Computed values

Crystal; Functional; Remark; Interfacial work of separation [J/m2]
Fm-3m Pt(111) on F-43m InP(111)B; r2SCAN+rVV10; this method failed a lab check: work of separation; 2.87